Computed values

O2 adsorbed on bare θ-TaN(0001), ending in Ta (coverage 1.12 per nm², reacted: split into 2 × O (on Ta), 1 O-O bond opened) was studied in rev-vdW-DF2 (remark: the surface is metastable, as it has a lower form), where its shortest adsorbate–surface O–Ta distance equals 2.03 angstrom.